[r2SCAN-D4//ωB97X-D3(BJ)] gas-phase dissociative electron attachment e⁻ + ZnH(SMe) → Zn(SMe) + H⁻ (remark: not checked against measurements): thermodynamic energy threshold E_thr at 0 K = 2.56 eV
[RPBE on rescaled r2SCAN geometries] Os (space group P63/mmc), free-standing 0.65 nm thick (0001) film, 3 atomic layers (remark: this method missed its lab check on elements' work functions): workfunction ϕ = 5.04 eV